Simulation summary

| compound | system | method | remark | energy relative to the polar form [meV per 5-atom cell] |
|---|---|---|---|---|
| Ga$_{2}$S$_{3}$ (monolayer, structure type α-In$_{2}$Se$_{3}$) | at -1% biaxial strain, in a form with sixfold metals and the middle anion centred (AbCaB), on the polar form's lattice | HSE06 on r2SCAN+rVV10 geometries | not checked against measurements | 438.61 |
| Ga$_{2}$Se$_{3}$ (monolayer, structure type α-In$_{2}$Se$_{3}$) | at +1% biaxial strain, in a form that is polar, but stacked as AbBaC, on the polar form's lattice | r²SCAN | not checked against measurements | 5.89 |
| In$_{2}$S$_{3}$ (monolayer, structure type α-In$_{2}$Se$_{3}$) | at -4% biaxial strain, in a form with sixfold metals and the middle anion moved towards a lower metal, on the polar form's lattice | DFT-LDA | not checked against measurements | -161.58 |
| an α-In2Se3-type monolayer of In2Se3 | at -2% biaxial strain, in a form with sixfold metals and the middle anion centred (AbCaB), on the polar form's lattice | HSE06 on r2SCAN+rVV10 geometries | not checked against measurements; rough at this method's coarser settings | 115.44 |